Calculated properties

crystal; space group; case; expt.; theory; remark; result
SrAsH; R3m; +0.75% biaxial strain in the (0001) plane; -; HSE06+BSE; -; optical transition energy (median) 3.883 eV
C14H18Br2N2Pd; P-1; at 2 GPa; -; rVV10; doubtful; orientationally averaged effective hole mass (harmonic average) 4.023 m0
CaIn2Ni4Sn; R-3m; -; -; PET-OMat-S (machine-learned potential); -; wavenumber of the lowest-lying optical phonon at the Brillouin zone centre (negative if imaginary) 49.41 cm^-1
Br6CrMn2; C2/m; -; -; rev-vdW-DF2; -; net magnetization 1.6 μB/atom
BiCu2Sn; P-3m1; P-3m1 order with 50% unlike pairs; -; r²SCAN; -; V/N 20 Å³/atom
Hf3NiRh2; P4/mmm; -; -; MACE-MPA-0 (machine-learned potential); -; bulk modulus B0 156 GPa
Ba2BrP; R-3m; -; -; PBEsol; -; V/N 36 Å³/atom
scandium niobate (ScNbO4); P-4m2; -; -; G0W0+BSE; -; "exciton binding energy (lowest direct state) 0.373 eV; photon energy of the first optically allowed exciton resonance 3.416 eV; n at 589 nm including e–h interaction 2.530"
Al2IrRh3W2; Amm2; -; -; HSE06; doubtful: it includes the strain energy of another functional's geometry; total-energy difference E − E(ordered I4mm) 1.387 meV/atom
Ir3Ag2Cu2; I4mm; -; -; LDA; -; density of states N(E) averaged over approximately EF ± 0.2 eV 0.736 states/eV per atom
Ca2CrO6Sb; C2/m; -; -; r²SCAN; -; "ρ 5.018 g cm⁻³; mean nearest-neighbour (NN) spacing 2.045 Å; length of lattice vector a 9.447 Å; lattice parameter b 5.471 Å; cell length c 5.499 Å; lattice angle β of the conventional cell 125.4 degrees"
Sr2Ge3Se8; C2/m; at 4 GPa; -; r²SCAN; doubtful: the gap is so narrow that the bands may be crossed or inverted; computed band-gap energy 0.0 eV
Ba3O7Sn2; Cmmm; -; -; HSE06; -; "length of lattice vector a 4.136 Å; lattice parameter b 22.89 Å; cell length c 4.074 Å; ρ 6.558 g cm⁻³; mean nearest-neighbour (NN) spacing 2.248 Å; distance from barium to the closest atom in its first coordination shell 2.814 Å"
HfInPd2; P4/mmm; -; HfInPd2 (Heusler, Fm-3m): band gap = 0 eV (a metal, no gap); PBEsol; -; computed band-gap energy 0.0 eV
C6H6N2OSe2; P21; on the lattice of C6H6N2OS2; -; LDA; doubtful; electron band mass 4.29 m0
NiRu7W2; P3m1; -; -; HSE06; -; E_f 0.1 eV/atom